Calculated properties

PBEsol ΔSCF on HSE06 geometries predicts that an O atom (bonded to 1 H at 1.04 Å and 2 Ga at 1.84 to 1.98 Å; bonded to the added H; 4.6 Å into the amorphous InGaZnO4 from the interface) at a Ga vacancy with added 3 H (charge 0; 3.0 Å into the amorphous InGaZnO4 from the interface) in a stack of amorphous InGaZnO4 capped with amorphous SiO2 (remark: atoms' shifts narrowly missed their lab check; one small model of the interface; includes a wider rearrangement of the stack; an unsure alignment; atoms move off their sites) has a XPS binding-energy shift of O 1s from the same atom's defect-free value of 0.06 eV, an O 1s chemical shift due to initial-state effects, relative to the same atom in the defect-free system of -0.33 eV and a final-state component of the O 1s CLS vs. the same atom in the defect-free cell of 0.39 eV.

r²SCAN ΔSCF on r²SCAN+rVV10 geometries gives an O atom (in C5H5FeO3; bonded to 2 O) of the adsorbed product of the step O-Fe(C5H5)* + O3 → O-Fe(C5H5O3)* (earlier: FeCp2 binds at O-H and loses Cp as CpH) on hydroxylated α-cristobalite SiO2(101) (single silanols, 4.9 OH/nm²) (adsorbed at a surface density of 0.61 × 10¹⁴ per cm²) (remark: not checked against measurements; the product may have lower forms; less sure, as electrons probably drifted into a level that the hole pulls down) a ΔEB(O 1s) vs. gaseous O3 (O bonded to 2 O) of -7.08 eV and a ΔBE_fs(O 1s) relative to O bonded to 2 O in gas-phase O3 of -2.22 eV.

r²SCAN ΔSCF gives an Y-on-La substitution in A-type La2O3 (charge 0, atom: O with 1 Y at 2.32 Å and 3 La at 2.35 Å, 2.3 Å from the defect) (remark: such values missed their lab check) an O 1s core-level shift relative to the same site in the perfect crystal of 0.00 eV, an O 1s binding energy minus its site-averaged value in the defect-free lattice of 0.13 eV, an initial-state O 1s binding-energy shift with respect to the corresponding site in the pristine crystal of -0.07 eV and a screening contribution to the O 1s binding-energy shift with respect to the corresponding site in the pristine crystal of 0.07 eV.

HSE06 ΔSCF on r²SCAN geometries gives the O atom (of those within 4 Å) whose 1s level changes most at an O vacancy (charge +2) in amorphous In-Ga-Zn oxide (In:Ga:Zn = 1:1:4) (remark: not checked against measurements; a learned potential made the glass; without the cell's charged background, about 0.2 eV higher per unit of positive charge; some sites include a lasting rearrangement of the glass) a mean shift in O 1s core-electron binding energy (ΔCEBE) across 24 sites, measured from the oxygen average in the defect-free film of 0.41 eV, an O 1s core-level shift (CLS) from the mean O 1s BE of the defect-free film, minimum across 24 sites of -0.74 eV, an Eb(O 1s, highest of 24 sites) − Eb(O 1s, defect-free film mean) of 1.33 eV, an O 1s core-level binding energy shift relative to the O average in the defect-free film, averaged over the 4 sites bonded to 1 Ga and 3 Zn of 0.65 eV, a ΔEB(O 1s) relative to the O average in the defect-free film (mean of the 5 sites coordinated to 1 In, 1 Ga and 1 Zn) of 0.23 eV and an average O 1s binding energy shift of the 4 O atoms coordinated by 4 Zn, with respect to the O average in the defect-free film of 0.34 eV.

PBEsol ΔSCF on HSE06 geometries gives an O atom (bonded to 2 Al at 1.73 to 1.75 Å with an angle of 98°; 1.6 Å from the defect's centre; 2.7 Å into the amorphous Al2O3 from the interface) at an O vacancy (charge +2; 1.2 Å into the amorphous Al2O3 from the interface) in a stack of amorphous InGa3Zn2O8 capped with amorphous Al2O3 (remark: atoms' shifts narrowly missed their lab check; one small model of the interface; includes a wider rearrangement of the stack; atoms move off their sites) a XPS binding-energy shift of O 1s from the same atom's defect-free value of 0.62 eV, an O 1s chemical shift due to initial-state effects, relative to the same atom in the defect-free system of 0.53 eV and a final-state component of the O 1s CLS vs. the same atom in the defect-free cell of 0.09 eV.

HSE06 ΔSCF on r²SCAN geometries gives an O atom (neighbours Zn at 1.97 Å (which has 4 O), Ga at 1.99 Å (4 O), Zn at 2.02 Å (4 O), Zn at 2.03 Å (4 O); 3.78 Å from the defect) at an O vacancy with one H 4.0 Å away (charge -1; as H on metal; the missing O was bonded to 1 Ga and 2 Zn; the metals nearest to the vacant site are Zn at 1.4 Å, Zn at 1.7 Å, Ga at 2.1 Å, Ga at 3.1 Å and Zn at 3.2 Å) in a-Ga-Zn-O (cation ratio Ga:Zn = 1:2) (remark: not checked against measurements; a learned potential made the glass; metals trap two of the electrons, and in HSE06 such forms are almost never as stable as charge +1; without the cell's charged background, about 0.2 eV higher per unit of positive charge) an O 1s core-level binding energy shift relative to the O average in the defect-free film of -0.07 eV.

HSE06 ΔSCF on r²SCAN geometries gives Ge on Ga's site next to interstitial H in beta-Ga2O3 (C2/m) (charge 0, on the Ga site with 4 O at 1.84 to 1.87 Å, atom: O with 1 Ge at 1.85 Å and 2 Ga at 1.87 to 2.03 Å, 1.9 Å from the defect) (remark: such values missed their lab check) an O 1s core-level shift relative to the same site in the perfect crystal of 0.22 eV and an O 1s binding energy minus its site-averaged value in the defect-free lattice of 0.35 eV.

HSE06 ΔSCF on r²SCAN geometries gives an O atom (neighbours In at 2.03 Å (which has 4 O), In at 2.04 Å (4 O), In at 2.12 Å (6 O); 1.82 Å from the defect) at an O vacancy (charge +2; the missing O was bonded to 3 In and 1 Ga; nearest metals In at 2.3 Å, Ga at 2.4 Å, In at 2.5 Å, In at 3.2 Å and Ga at 3.5 Å) in a-In-Ga-O (cation ratio In:Ga = 2:1) (remark: not checked against measurements; a learned potential made the glass; without the cell's charged background, about 0.2 eV higher per unit of positive charge) an O 1s core-level binding energy shift relative to the O average in the defect-free film of 0.69 eV.

HSE06 ΔSCF on r²SCAN geometries gives an O atom (neighbours In at 2.12 Å (which has 6 O), In at 2.14 Å (3 O), In at 2.15 Å (6 O); 2.67 Å from the defect) at an O vacancy holding two H (charge 0; as two H on metals; the missing O was bonded to 3 In; nearest metals In at 2.2 Å, In at 2.3 Å, In at 2.4 Å, In at 3.2 Å and In at 3.2 Å) in In2O3 in the amorphous state (remark: not checked against measurements; a learned potential made the glass) an O 1s core-level binding energy shift relative to the O average in the defect-free film of -0.24 eV.

LAK ΔSCF on r²SCAN geometries predicts that the O atom (of those within 4 Å) whose 1s level changes most at an O vacancy (charge 0) in amorphous In-Zn oxide (In:Zn = 5:1) (remark: not checked against measurements; a learned potential made the glass; most sites may ionize in a larger cell; some sites aren't minima in HSE06; some sites include a lasting rearrangement of the glass) has an O 1s core-level binding energy shift relative to the O average in the defect-free film, averaged over the 8 sites bonded to 3 In and 1 Zn of 0.28 eV and an average O 1s binding energy shift of the 4 O atoms coordinated by 4 In, with respect to the O average in the defect-free film of 0.19 eV.

r²SCAN ΔSCF on r²SCAN+rVV10 geometries predicts that an O atom (in ClHOTi; bonded to H and Ti; accepting an H bond from O, donating an H bond to O) of the adsorbed product of the step (O)2TiCl2* + H2O → (O)2TiCl(OH)* + HCl (earlier: TiCl4 binds at O-H and loses Cl as HCl, then the grafted group loses Cl as HCl to another O-H) on hydroxylated anatase TiO2(001), with 4.7 terminal OH per nm² (coverage 0.78 per nm²) (remark: not checked against measurements; the real surface's full reconstruction is left out; the product may have lower forms) has a XPS chemical shift of O 1s vs. O bonded to 2 H in H2O(g) of -3.05 eV, an initial-state component of the O 1s binding energy shift with respect to O coordinated by 2 H atoms in gaseous H2O of 0.58 eV and a final-state term of ΔBE(O 1s) vs. gas-phase H2O (reference O bonded to 2 H) of -3.63 eV.

HSE06 ΔSCF gives an O atom (bonded to 2 Si at 1.61 to 1.62 Å with an angle of 132°; 2.2 Å from the defect's centre; 5.7 Å into the amorphous SiO2 from the other interface) at an O vacancy (charge 0; 5.8 Å into the amorphous SiO2 from the interface) in a stack of orthorhombic Hf0.5Zr0.5O2(100) on amorphous SiO2 (remark: atoms' shifts narrowly missed their lab check; one small model of the interface; the alloy is an ordered stand-in) a XPS binding-energy shift of O 1s from the same atom's defect-free value of -0.12 eV.

HSE06 ΔSCF on r²SCAN geometries predicts that an O atom (of a hydroxyl; neighbours Zn at 2.05 Å (which has 4 O), Zn at 2.13 Å (4 O), In at 2.29 Å (6 O); H at 0.967 Å; 0.97 Å from the defect) at interstitial H (charge -1; as a hydroxyl; nearest metals Zn at 2.5 Å, Zn at 2.6 Å, In at 2.8 Å, Ga at 3.0 Å and In at 3.2 Å) in amorphous multicomponent oxide with In, Ga and Zn cations in a mole ratio of 2:1:3 (remark: a learned potential made the glass; it may ionize in a larger cell; metals trap two of the electrons, and in HSE06 such forms are almost never as stable as charge +1; includes a lasting rearrangement of the glass; without the cell's charged background, about 0.2 eV higher per unit of positive charge) has an O 1s core-level binding energy shift relative to the O average in the defect-free film of 1.68 eV.

HSE06 ΔSCF predicts that an O atom (bonded to 1 Sn at 2.07 Å and 3 In at 2.11 to 2.35 Å; bonded to the added Sn; 3.3 Å into the amorphous InGaZnO4 from the interface) at Sn on Ga's site (charge +1; 3.3 Å into the amorphous InGaZnO4 from the interface) in a stack of amorphous HfO2 on amorphous InGaZnO4 (remark: atoms' shifts narrowly missed their lab check; one small model of the interface; includes a wider rearrangement of the stack) has a XPS binding-energy shift of O 1s from the same atom's defect-free value of 0.40 eV.

PBEsol ΔSCF on r²SCAN geometries gives a complex of a Sc-on-Zr substitution and a Mg-on-Zr substitution in monoclinic ZrO2 (P2_1/c) (charge -1, atom: O with 1 O at 1.49 Å, 1 Mg at 2.05 Å and 1 Zr at 2.23 Å, 2.0 Å from the defect) (remark: such values missed their lab check) an O 1s core-level shift relative to the same site in the perfect crystal of 1.87 eV and an O 1s binding energy minus its site-averaged value in the defect-free lattice of 1.65 eV.

PBEsol ΔSCF on HSE06 geometries predicts that an O atom (bonded to 2 Si at 1.61 to 1.62 Å with an angle of 157°; 3.3 Å from the defect's centre; 2.2 Å into the amorphous SiO2 from the interface at the C face (000-1) of 4H-SiC) at a C dangling bond (backed by three Si) with added Cl (charge 0; 0.1 Å into the 4H-SiC from the interface at the C face (000-1) of 4H-SiC) in a stack of SiO2 on the polar faces of 4H-SiC (remark: atoms' shifts narrowly missed their lab check; one small model of the interface) has an O 1s chemical shift from the average binding energy in the bulk-like region of the amorphous SiO2 in the absence of the defect of -0.45 eV, an O 1s initial-state shift with respect to the average binding energy in the interior of the amorphous SiO2 without the defect of -0.03 eV and a screening contribution to the O 1s binding-energy shift with respect to the average inside the a-SiO2 without the defect of -0.42 eV.

LAK ΔSCF on r²SCAN geometries predicts that a hydroxyl's O at interstitial H (charge -1; with two electrons trapped on metals) in amorphous multicomponent oxide with In, Ga and Zn cations in a mole ratio of 5:1:6 (remark: a learned potential made the glass; without the cell's charged background, about 0.2 eV higher per unit of positive charge; most sites may ionize in a larger cell; some sites aren't minima in HSE06; most sites include a lasting rearrangement of the glass; most sites are probably less stable than at charge +1) has an O 1s core-level binding energy shift relative to the O average in the defect-free film, averaged over the 7 sites bonded to 1 In and 2 Zn of 1.63 eV.

r²SCAN ΔSCF on HSE06 geometries predicts that an O atom (bonded to 2 Si at 1.60 to 1.61 Å with an angle of 135°; 4.0 Å from the defect's centre; 2.3 Å into the amorphous SiO2 from the SiO2/HfO2 interface nearest the channel's lower face) at an O vacancy (charge 0; 2.5 Å into the amorphous SiO2 from the Si/SiO2 interface at the channel's lower face) in a stack of HfO2/SiO2 on Si(001) (remark: atoms' shifts narrowly missed their lab check; one small model of the interface; atoms move off their sites) has a XPS binding-energy shift of O 1s from the same atom's defect-free value of 0.02 eV.

PBEsol ΔSCF on r²SCAN+rVV10 geometries gives an O atom (in Cl2MoO2; bonded to Mo) of reacted MoO2Cl2 (turned into Cl2FMoO2 (with F from the slab, on F and Sn)) on rutile SnO2(110) fluorinated to 4.7 bridging and 4.7 terminal F atoms nm⁻² (adsorbed at a surface density of 0.78 × 10¹⁴ per cm²) (remark: not checked against measurements; other products may be lower) an O 1s binding energy shift relative to O bonded to Mo in gas-phase MoO2Cl2 of -0.58 eV.

r²SCAN ΔSCF gives an O atom (of a hydroxyl; neighbours In at 2.14 Å (which has 5 O), In at 2.20 Å (6 O); H at 1.001 Å; 1.0 Å from the defect) at interstitial H (charge -1; as a hydroxyl; nearest metals Ga at 2.3 Å, In at 2.3 Å, In at 2.6 Å, In at 2.9 Å and Ga at 2.9 Å) in amorphous multicomponent oxide with In, Ga and Zn cations in a mole ratio of 3:2:1 (remark: a learned potential made the glass; it may ionize in a larger cell; metals trap two of the electrons, and in HSE06 such forms are almost never as stable as charge +1; without the cell's charged background, about 0.2 eV higher per unit of positive charge) an O 1s core-level binding energy shift relative to the O average in the defect-free film of 0.42 eV.

LAK ΔSCF on r²SCAN geometries predicts that an O atom (of a hydroxyl; neighbours Zn at 2.04 Å (which has 4 O), Zn at 2.12 Å (5 O), Zn at 2.34 Å (4 O); H at 0.995 Å; 1.0 Å from the defect) at interstitial H (charge -1; as a hydroxyl; nearest metals Zn at 2.3 Å, Zn at 2.4 Å, Zn at 2.5 Å, Ga at 2.5 Å and Zn at 2.7 Å) in a-Ga-Zn-O (cation ratio Ga:Zn = 1:5) (remark: a learned potential made the glass; metals trap two of the electrons, and in HSE06 such forms are almost never as stable as charge +1; includes a lasting rearrangement of the glass; without the cell's charged background, about 0.2 eV higher per unit of positive charge) has an O 1s core-level binding energy shift relative to the O average in the defect-free film of 0.68 eV.

r²SCAN ΔSCF predicts that the O atom (of those within 4 Å) whose 1s level changes most at interstitial H (charge -1) in amorphous multicomponent oxide with In, Ga and Zn cations in a mole ratio of 10:1:1 (remark: not checked against measurements; a learned potential made the glass; without the cell's charged background, about 0.2 eV higher per unit of positive charge; some sites aren't minima in HSE06; some sites include a lasting rearrangement of the glass; most sites probably have a lower form) has a mean shift in O 1s core-electron binding energy (ΔCEBE) across 28 sites, measured from the oxygen average in the defect-free film of -0.12 eV, an O 1s core-level shift (CLS) from the mean O 1s BE of the defect-free film, minimum across 28 sites of -0.83 eV, an Eb(O 1s, highest of 28 sites) − Eb(O 1s, defect-free film mean) of 0.77 eV, an average O 1s binding energy shift of the 10 O atoms coordinated by 3 In, with respect to the O average in the defect-free film of -0.51 eV, an O 1s core-level binding energy shift relative to the O average in the defect-free film, averaged over the 6 sites bonded to 3 In and 1 Ga of 0.24 eV and an average O 1s binding energy shift of the 4 O atoms coordinated by 4 In, with respect to the O average in the defect-free film of 0.19 eV.

PBEsol ΔSCF on r²SCAN+rVV10 geometries predicts that an O atom (in CH3O; bonded to C, and to Al of the surface; accepting an H bond from O) of reacted MeOH (split into CH3O (on Al) and H (on O)) on pristine surface of amorphous Al2O3 (adsorbed at a surface density of 0.90 × 10¹⁴ per cm²) (remark: not checked against measurements; one small patch, and a learned potential made the glass; other products may be lower) has an O 1s BE shift from O bonded to H and C in methanol vapor of -1.77 eV.

LAK ΔSCF on r²SCAN geometries gives an O atom (of a hydroxyl; neighbours Ga at 1.83 Å (which has 4 O); H at 0.983 Å; 0.98 Å from the defect) at interstitial H (charge -1; as a hydroxyl; nearest metals Ga at 2.3 Å, Ga at 2.5 Å, Ga at 2.6 Å, Ga at 2.7 Å and Ga at 2.7 Å) in a-In-Ga-O (cation ratio In:Ga = 1:5) (remark: a learned potential made the glass; metals trap two of the electrons, and in HSE06 such forms are almost never as stable as charge +1; includes a lasting rearrangement of the glass; without the cell's charged background, about 0.2 eV higher per unit of positive charge) an O 1s core-level binding energy shift relative to the O average in the defect-free film of 0.40 eV.

RPBE ΔSCF on r²SCAN+rVV10 geometries predicts that an O atom (in C8H10O2Ru; bonded to C, and to W of the surface) of the adsorbed product of the step Ru(dmbd)(CO)3 → Ru(dmbd)(CO)2* + CO* (dmbd = 2,3-dimethylbutadiene) on bare W(110) (coverage 0.88 per nm²) (remark: not checked against measurements; the product may have lower forms) has a ΔEB(O 1s) with Φ of the adsorbate-free surface added, referenced to the O site bonded to C in gaseous Ru(2,3-dimethylbutadiene)(CO)3 of -3.59 eV.

HSE06 ΔSCF on r²SCAN geometries predicts that an O atom (of a hydroxyl; neighbours Ga at 1.90 Å (which has 4 O), Ga at 1.95 Å (5 O); H at 0.967 Å; 0.97 Å from the defect) at interstitial H (charge +1; as a hydroxyl; nearest metals Ga at 2.4 Å, Ga at 2.5 Å, Zn at 2.9 Å, In at 3.1 Å and Ga at 3.2 Å) in amorphous In-Ga-Zn oxide (In:Ga:Zn = 1:2:1) (remark: a learned potential made the glass; without the cell's charged background, about 0.2 eV higher per unit of positive charge) has an O 1s core-level binding energy shift relative to the O average in the defect-free film of 2.24 eV.

HSE06 ΔSCF on r²SCAN geometries gives an O atom (of a hydroxyl; neighbours Zn at 1.99 Å (which has 4 O), Zn at 2.03 Å (4 O), Zn at 2.10 Å (4 O); H at 1.007 Å; 1.01 Å from the defect) at interstitial H (charge -1; as a hydroxyl; nearest metals Zn at 2.4 Å, Zn at 2.4 Å, Zn at 2.5 Å, Zn at 2.6 Å and Ga at 2.7 Å) in a-Ga-Zn-O (cation ratio Ga:Zn = 1:1) (remark: a learned potential made the glass; metals trap two of the electrons; includes a lasting rearrangement of the glass; without the cell's charged background, about 0.2 eV higher per unit of positive charge) an O 1s core-level binding energy shift relative to the O average in the defect-free film of 0.85 eV.

r²SCAN ΔSCF on HSE06 geometries gives an O atom (bonded to 1 H at 1.00 Å and 2 In at 2.13 to 2.23 Å; bonded to the added H; 2.2 Å into the amorphous In3GaZn2O8 from the interface) at C on O's site with added H (charge +5; 0.7 Å into the amorphous In3GaZn2O8 from the interface) in a stack of amorphous In3GaZn2O8 capped with amorphous Al2O3 (remark: atoms' shifts narrowly missed their lab check; one small model of the interface; includes a wider rearrangement of the stack; an unsure alignment; atoms move off their sites) an O 1s chemical shift from the average binding energy in the bulk-like region of the amorphous In3GaZn2O8 in the absence of the defect of 1.09 eV.

HSE06 ΔSCF on r²SCAN+rVV10 geometries gives an O atom (in OH; bonded to H, and to Ga of the surface) of reacted H2O (split into OH (on Ga) and H (on N)) on clean GaN(10-10) (adsorbed at a surface density of 1.01 × 10¹⁴ per cm²) (remark: not checked against measurements; other products may be lower) a XPS chemical shift of O 1s vs. O bonded to 2 H in H2O(g) of -4.46 eV.

HSE06 ΔSCF on r²SCAN geometries predicts that an O atom (of a hydroxyl; neighbours Ga at 1.86 Å (which has 4 O), Zn at 2.00 Å (4 O); H at 0.975 Å; 0.97 Å from the defect) at interstitial H (charge +1; as a hydroxyl; nearest metals Ga at 2.4 Å, Zn at 2.4 Å, Ga at 2.9 Å, Zn at 3.0 Å and In at 3.3 Å) in amorphous multicomponent oxide with In, Ga and Zn cations in a mole ratio of 2:1:2 (remark: a learned potential made the glass; without the cell's charged background, about 0.2 eV higher per unit of positive charge) has an O 1s core-level binding energy shift relative to the O average in the defect-free film of 2.21 eV.

r²SCAN ΔSCF on HSE06 geometries gives an O atom (bonded to 2 Al at 1.83 to 1.85 Å and 2 In at 2.26 to 2.34 Å; 4.0 Å from the defect's centre; at the interface) at an O vacancy with 2 N in place of 2 O beside it (charge +4; 0.9 Å into the amorphous Al2O3 from the interface) in a stack of a-Al2O3/bixbyite In2O3(001) (remark: atoms' shifts narrowly missed their lab check; one small model of the interface; includes a wider rearrangement of the stack; atoms move off their sites) a core-level O 1s binding-energy shift (relative to the mean line inside the bixbyite In2O3 without the defect) of 1.47 eV.

LAK ΔSCF on r²SCAN geometries gives an O atom (of a hydroxyl; neighbours Ga at 2.02 Å (which has 3 O), Zn at 2.03 Å (5 O), Ga at 2.12 Å (5 O); H at 0.997 Å; 1.0 Å from the defect) at interstitial H (charge -1; as a hydroxyl; nearest metals Ga at 2.5 Å, Zn at 2.5 Å, Zn at 2.6 Å, Ga at 2.7 Å and In at 2.9 Å) in amorphous multicomponent oxide with In, Ga and Zn cations in a mole ratio of 1:3:2 (remark: a learned potential made the glass; metals trap two of the electrons, and in HSE06 such forms are almost never as stable as charge +1; includes a lasting rearrangement of the glass; without the cell's charged background, about 0.2 eV higher per unit of positive charge) an O 1s core-level binding energy shift relative to the O average in the defect-free film of 0.47 eV.